Calculated properties

## Cu2ScGaSe4 in I-42m
PBEsol results
reciprocal of the direction-averaged inverse hole effective mass: 0.744 m_0
Hill shear modulus: 11.61 GPa
E_Hill: 32.97 GPa
elastic constant C11: 81.14 GPa
elastic constant C12: 74.60 GPa

## ordered YSc0.5In0.5N2 in Pmm2
revTPSS results
reciprocal of the direction-averaged inverse hole effective mass: 0.386 m_0

## ScIn2N3 in Imm2
PBEsol results
reciprocal of the direction-averaged inverse hole effective mass: 1.087 m_0
Hill shear modulus: 45.75 GPa
E_Hill: 123.7 GPa
Poisson's ratio from the Hill-averaged bulk and shear moduli: 0.352
longitudinal sound velocity vl (polycrystalline): 5.866 km s⁻¹

## Pb7CdTe8 in Pmmm
PBEsol results
remark: doubtful
reciprocal of the direction-averaged inverse hole effective mass: 0.090 m_0

## Ca3BrCl5 in Amm2
MS2 results
remark: doubtful
reciprocal of the direction-averaged inverse hole effective mass: 3.304 m_0

## ordered AlP0.6As0.4 in R3m
PBEsol results
reciprocal of the direction-averaged inverse hole effective mass: 0.345 m_0
Hill shear modulus: 43.11 GPa
E_Hill: 109.8 GPa
elastic constant C11: 146.6 GPa
elastic constant C12: 52.25 GPa

## K2CdCl4 in C2/m
LDA results
remark: doubtful: it relaxed to a cell whose proportions differ from the given one's by over 8%
reciprocal of the direction-averaged inverse hole effective mass: 1.196 m_0
Hill shear modulus: 14.57 GPa
E_Hill: 37.49 GPa
highest Gamma-point phonon wavenumber of the calculated cell: 246.1 1/cm
Poisson's ratio from the Hill-averaged bulk and shear moduli: 0.286
longitudinal sound velocity vl (polycrystalline): 3.908 km s⁻¹

## RbKS in F-43m
HLE17 results
remark: doubtful
reciprocal of the direction-averaged inverse hole effective mass: 3.924 m_0

## Ca2AuP in Fm-3m
WC results
reciprocal of the direction-averaged inverse hole effective mass: 0.090 m_0

## Mg2GaAsN4 in Pmn2_1
LDA results
remark: doubtful
reciprocal of the direction-averaged inverse hole effective mass: 1.490 m_0

## MgP4O8 in P-1
r²SCAN+D3(BJ)-ATM results
remark: doubtful
reciprocal of the direction-averaged inverse hole effective mass: 1.846 m_0

## SrCaSF2 in I4mm, 1 + 1 superlattice
r²SCAN results
remark: doubtful
reciprocal of the direction-averaged inverse hole effective mass: 1.028 m_0

## SrB2SiO6 in R-3
PBEsol results
remark: doubtful
reciprocal of the direction-averaged inverse hole effective mass: 2.328 m_0

## MnMg3Se4 in P-42m
N12 results
remark: doubtful
reciprocal of the direction-averaged inverse hole effective mass: 1.354 m_0

## Ba3Lu2Se6 in I4/mmm
r²SCAN results
reciprocal of the direction-averaged inverse hole effective mass: 0.564 m_0

## CdPb3SSeTe2 in Cm
rev-vdW-DF2 results
reciprocal of the direction-averaged inverse hole effective mass: 0.145 m_0